Calculated properties

At the r2SCAN level, W solute at the (11-23)[1-100] symmetrical tilt grain boundary in hcp Ru (Γ = 1/0.83 atoms/nm²) (remark: not checked against measurements; the host has moments that may be an artifact) shows a segregation energy to the free surface, referenced to a substitutional solute in bulk Ru, without solute migration to another surface site after cleavage (negative favours segregation) of 0.28 eV.